Simulation summary

Compound & Space group & Method & Computed band gap [eV] \\
\hline
Ba4HfO6 & R-3c & PBE0@PBE & 5.4 \\